Task: estimate the ωB97M-V//r²SCAN+rVV10 with a CCSD(T) cluster correction result for the reaction PH2* → PH* + H* (decomposition of an adsorbed fragment; the group's H moves to a surface C atom that is bonded to its site) at the two atoms of one dimer (C-PH2 and bare C) on otherwise H-covered diamond(001)-2×1 (1.01 nm² cell) (remark: not checked against measurements).
Answer: reaction energy -1.13 eV

Q: What does r²SCAN+rVV10//rev-vdW-DF2 give for the elementary step BH3* → BH2* + H* on N(CH3)2-covered Mo(110) with 2.7 preadsorbed N(CH3)2 per nm² (in-plane cell area 1.12 nm²) (remark: not checked against measurements)?
A: The ΔEr (each adsorbed species calculated separately) is -0.35 eV.

Q: What does ωB97M-V//r²SCAN+rVV10 give for the reaction H(g) + F* → HF(g) (abstraction by a radical) at a surface Si atom on otherwise H-covered cubic SiC(001)-2×1 (3C polytype) (Si-H at a neighbouring site, 1.52 nm² periodic surface cell) (remark: not checked against measurements)?
A: The ΔE_rxn from the separated reactants to the separated products is 0.43 eV.

Task: estimate the RPBE//rev-vdW-DF2 result for the reaction Sc(Me-amd)3* + H* → Sc(Me-amd)2* + HMe-amd* on Sc/Si-terminated ScSi(010) (axes c < a < b) (HMe-amd: N,N'-dimethylacetamidine, Me-amd: N,N'-dimethylacetamidinate) (remark: this method puts whole depositions too far uphill).
Answer: ΔEr (each adsorbed species calculated separately) 0.28 eV

Q: What does RPBE//rev-vdW-DF2 give for Ti(CH3)Cl(ads) → Ti(CH3)(ads) + Cl(ads) on Ti5Si3(0001) with mixed Si/Ti termination (remark: this method puts whole depositions too far uphill; the program warned about an electronic state)?
A: The ΔEr (each adsorbed species calculated separately) is -0.29 eV.

Task: estimate the r²SCAN+rVV10//rev-vdW-DF2 result for the dissociation CH3* → CH2* + H* on the mixed Ni/Si-terminated NiSi(111) surface precovered with 5.2 CH3 per nm² (in-plane cell area 1.16 nm²) (remark: not checked against measurements; the layer rearranges into a higher form than its reference, and a lower one may exist).
Answer: ΔEr (each adsorbed species calculated separately) 0.30 eV

Q: What does RPBE//r²SCAN+rVV10 give for the ligand transfer F* + Zn(C2H5)2 → C2H5* + ZnF(C2H5), which hands C2H5 to the added Zr atom (originally bonded to 6 F) on β-ZrF4(100) with one added ZrF4 unit (1.54 nm² cell) (remark: not checked against measurements; the product has a lower form)?
A: The ΔE_rxn (separated reactants → separated products) is 1.48 eV and the energy to desorb the gaseous product is 0.79 eV.

Task: estimate the r²SCAN+rVV10//rev-vdW-DF2 result for CH2CH* → C2H2* + H* on Ir(100) (remark: not checked against measurements).
Answer: ΔEr (each adsorbed species calculated separately) -0.83 eV

Q: What does rev-vdW-DF2 give for NH3* + O* → NH2* + OH* over Rh(111) at an O precoverage of 11.9 per nm² (in-plane cell area 1.01 nm²) (remark: not checked against measurements)?
A: The ΔEr (each adsorbed species calculated separately) is 0.88 eV.

Q: What does rev-vdW-DF2 give for the reaction Ru(EtCp)2* + H* → Ru(EtCp)* + EtCpH* on Al/Ru-terminated RuAl(110) (EtCpH: 1-ethylcyclopentadiene) (remark: this method puts whole depositions too far uphill)?
A: The ΔEr (each adsorbed species calculated separately) is -1.45 eV.

Q: What does r²SCAN+rVV10//rev-vdW-DF2 give for loss of one F atom from adsorbed CH3F to the surface, forming CH3* and F*, on Al-terminated NiAl(100) (remark: not checked against measurements)?
A: The ΔEr (each adsorbed species calculated separately) is -3.24 eV.

Q: What does rev-vdW-DF2 give for the elementary step *Al(CH3)2 + *NiCl2 → *Al(CH3)2Cl + *NiCl on the Ni(111) surface (remark: this method puts whole depositions too far uphill; a bond is so stretched that an adsorbate may be little more than its pieces; a pose with a barely broken bond is lower)?
A: The ΔEr (each adsorbed species calculated separately) is 0.35 eV.

Q: What does r²SCAN+rVV10//rev-vdW-DF2 give for the reaction SiH4* → SiH3* + H* on Co/Si-terminated CoSi(100) precovered with 1.9 (Cp) per nm² (1.56 nm² cell) (remark: not checked against measurements; the slab's lower magnetic state isn't used)?
A: The ΔEr (each adsorbed species calculated separately) is -0.50 eV.

Q: What does rev-vdW-DF2 give for the reaction AlH(CH3)2* → Al(CH3)2* + H* on Al-terminated θ-CuAl2(001) precovered with 6.8 I per nm² (1.46 nm² cell) (remark: this method puts whole depositions too far uphill; the surface itself rearranges; an adsorbed state may be short-lived)?
A: The ΔEr (each adsorbed species calculated separately) is -0.31 eV.

Task: estimate the optB88-vdW//rev-vdW-DF2 result for WO2Cl(a) → WO2(a) + Cl(a) on Si-terminated t-WSi2(112) predosed to a coverage of 12.9 O atoms/nm² (in-plane cell area 1.24 nm²) (remark: this method puts whole depositions too far uphill; the surface itself rearranges; the layer rearranges into a higher form than its reference, and a lower one may exist; may include a further rebuilding of the surface).
Answer: ΔEr (each adsorbed species calculated separately) 0.26 eV

Task: estimate the PBE0-D3(BJ) on r²SCAN+rVV10 geometries result for the reaction Si-Si + NH3 → Si-NH2 + H-Si of one molecule with one Si-Si bond in amorphous SiOₓ with x = 1.75 (modelled as Si40O70) (at one 2.32 Å bond picked as typical, with the attacked Si bonded to 3 O and 1 Si, and the leaving Si to 2 O and 2 Si at angles of 106°, 106° and 117° to the bond) (remark: the same calculation in r2SCAN+rVV10 missed its lab check on reaction energies; the glass is a bond-switching model; other bonds change too).
Answer: product-state energy with the free molecule plus empty glass as the zero of energy (negative = more stable) 0.21 eV

Task: estimate the optB88-vdW//rev-vdW-DF2 result for the reaction Hf(CH3O)(MeCp)(CH3)* → Hf(CH3O)(MeCp)* + CH3* on Hf/N-terminated HfN(100) (remark: this method puts whole depositions too far uphill).
Answer: ΔEr (each adsorbed species calculated separately) 0.13 eV

Task: estimate the rev-vdW-DF2//r²SCAN+rVV10 result for the ligand transfer F* + Si(CH3)3(OCH3) → OCH3* + SiF(CH3)3, which hands OCH3 to a top Li atom (originally bonded to 5 F) on (100) LiF (surface area of 1.18 nm² per cell) (remark: not checked against measurements; a surface atom is also pulled from its site).
Answer: reaction energy from the separated reactants to the adsorbed products, before desorption 1.48 eV

Q: What does HSE06-D3(BJ)//r²SCAN+rVV10 give for the reaction PH2* + H* → PH* + H2(g) (elimination from an adsorbed fragment; the group's H leaves with the other site's H, and its P atom bonds to that site) at two bonded surface atoms (Ga-PH2 and As-H) on otherwise bare GaAs(110) (A = 1.35 nm² per surface cell) (remark: not checked against measurements)?
A: The E_rxn to fully separated products is 0.90 eV, the energy of reaction to the adsorbed products (desorption not included) is 0.81 eV and the desorption energy of the volatile product is 0.09 eV.

Task: estimate the rev-vdW-DF2 result for the decomposition of SiHI* into SiI* and H* over Si/Ti-terminated TiSi2(131) in the C54 phase (lattice constants ordered a < b < c) (remark: not checked against measurements).
Answer: ΔEr (each adsorbed species calculated separately) -0.04 eV

Q: What does r²SCAN+rVV10//rev-vdW-DF2 give for the reaction HCl* → Cl* + H* on Si-terminated IrSi(011) (axes b < a < c) precovered with 5.1 OH per nm² (in-plane cell area 1.57 nm²) (remark: not checked against measurements)?
A: The ΔEr (each adsorbed species calculated separately) is -0.88 eV.

Q: What does HSE06-D3(BJ)//r²SCAN+rVV10 give for the etch step (*Si)SiF3 + Cl(g) → *Si• + SiClF3(g) (Cl• breaking the last Si-Si back bond; once the site has reacted with 2 F2) on Si(111) terminated with one F per outermost Si atom (surface area of 1.15 nm² per cell) (remark: not checked against measurements; an adsorbed atom starts beneath the surface; its electronic state is in doubt; without the halogen atom's spin-orbit coupling)?
A: The reaction energy from the separated reactants to the adsorbed products, before desorption is -3.20 eV.

Task: estimate the optB88-vdW//rev-vdW-DF2 result for the elementary step CH3CH* + O* → CH3C* + OH* on Pt(111) (remark: not checked against measurements).
Answer: ΔEr (each adsorbed species calculated separately) -0.75 eV

Task: estimate the rev-vdW-DF2 on r²SCAN+rVV10 geometries result for the reaction Si-O + H2S → Si-SH + H-O of one molecule with one Si-O bond in amorphous carbon-doped silicon oxide (SiCOH) with a methyl/Si molar ratio of unity (represented by Si22C22O33H66) (for one 1.63 Å Si–O bond selected for low transition-state energy, attacked Si coordinated by 3 O and 1 C, leaving O by 2 Si, Si–O–Si angle 132°) (remark: the same calculation in r2SCAN+rVV10 missed its lab check on reaction energies; the glass is a bond-switching model).
Answer: product-state energy with the free molecule plus empty glass as the zero of energy (negative = more stable) 0.60 eV